Formula, Space group, Functional, Calculated electronic band gap [eV], experiment
andalusite (Al2SiO5), -, GW (G0W0 from HSE06), 8.20, "band gap 9.2 eV (andalusite, 300 K, normal-incidence specular reflectance)"
Pb4SiC3, "P-6m2, no. 187", r²SCAN+rVV10, 0.00, -